DFT results

Calculations on KMoO2F [#152] with r2SCAN+rVV10 yield a shear modulus of 75 GPa and a Young's modulus of 191 GPa.
Calculations on Li2NiSi [F-43m] with DFT (PBEsol) yield a shear modulus of 59 GPa and a Young's modulus of 145 GPa.
With DFT (r2SCAN), we obtain for BaCu [#194] a shear modulus of 7 GPa and a Young's modulus of 18 GPa.
With DFT (r2SCAN), we obtain for TiNb2Cu [R-3m] a shear modulus of 41 GPa and a Young's modulus of 114 GPa.
With r2SCAN+D4, we obtain for Bi6PoTe2 [P-3m1] a shear modulus of 18 GPa and a Young's modulus of 46 GPa.
With r2SCAN+U, we obtain for ZnNiAl4O8 [#216] a shear modulus of 82 GPa and a Young's modulus of 219 GPa.
Calculations on LaGdO3 [Pna21] with DFT (r2SCAN) yield a shear modulus of 55 GPa and a Young's modulus of 145 GPa.
Calculations on CdGeTe2 [#160] with r2SCAN+rVV10 yield a shear modulus of 8 GPa and a Young's modulus of 20 GPa.
Calculations on Rb2Si4O9 [P-1] with DFT (r2SCAN) yield a shear modulus of 18 GPa and a Young's modulus of 44 GPa. When Rb2Si4O9 (amorphous) is measured, the shear modulus is 18.2 GPa.
Calculations on AlOF [#63] with DFT (r2SCAN) yield a shear modulus of 67 GPa and a Young's modulus of 171 GPa.
With DFT (r2SCAN), we obtain for Ti5C4H [#12] a shear modulus of 164 GPa and a Young's modulus of 394 GPa.
With DFT (r2SCAN), we obtain for BaCaSiO3(CN2) [Cc] a shear modulus of 18 GPa and a Young's modulus of 48 GPa.
With r2SCAN+rVV10, we obtain for KNbSe2 [#11] a shear modulus of 34 GPa and a Young's modulus of 86 GPa.
With DFT (r2SCAN), we obtain for Cu5Al9TiS20 [#12] a shear modulus of 38 GPa and a Young's modulus of 101 GPa.
With r2SCAN+rVV10, we obtain for Sr3Ag8TiNb3O13 [#2] a shear modulus of 39 GPa and a Young's modulus of 105 GPa.
With r2SCAN+U, we obtain for Sm7Mo7O30 [P-1] a shear modulus of 61 GPa and a Young's modulus of 161 GPa.